At the DFT-PBEsol level, ilmenite CdSnO3 shows a formation energy of -1.50 eV per atom. According to mBEEF, CuPt-ordered Ga2PAs in R3m has a volume of 21.6 Å³ per atom. At the DFT-PBEsol level, La2O3 in R-3 shows a formation energy of -3.37 eV per atom. In the lab, La2O3 (A-type, P-3m1) shows a formation enthalpy of -1793.7 kJ/mol (298 K). At the DFT-r2SCAN level, tetragonal Cs2 H4 Mg1 in No. 139 ((100) plane strained biaxially by +2.4%, remaining dimensions unchanged) (remark: without LO-TO splitting) shows a highest zone-center phonon frequency of 1021 cm⁻¹. According to LDA+SOC, RhCu in Pm-3m has a net magnetic moment of 0.00 μB per atom. According to DFT-r2SCAN, orthorhombic Au1 B2 Ti2 in No. 65 (remark: without LO-TO splitting) has a highest zone-center phonon frequency of 837 cm⁻¹. According to MACE-MPA-0 (machine-learned potential), orthorhombic C3 Ge3 Si2 in No. 42 has a formation energy of 0.30 eV per atom. At the PET-OMat-S (machine-learned potential) level, tetragonal Cu2 Mg1 Si1 Te4 in No. 121 shows a shear modulus (Hill average) of 19.55 GPa, a Young's modulus (Hill average) of 51.65 GPa, an elastic constant C11 of 65.61 GPa, an elastic constant C12 of 40.39 GPa, an elastic constant C13 of 40.18 GPa and an elastic constant C33 of 60.08 GPa. According to DFT-HSE06, tetragonal Be1 Cd3 S4 in No. 121 has a calculated smallest direct gap of 2.723 eV. According to MACE-MPA-0 (machine-learned potential), monoclinic ordered Lu2Si1.5Ge0.5O7 in No. 6 has a volume of 12.7 Å³ per atom. According to HSEsol, hexagonal Ni1 Sn1 in No. 194 ([0001] axis strained uniaxially by +0.75%) has a calculated band gap of 0.00 eV. According to WC, cubic In1 Pd3 in No. 221 ([110] axis strained uniaxially by +1.6%) has a volume of 15.9 Å³ per atom.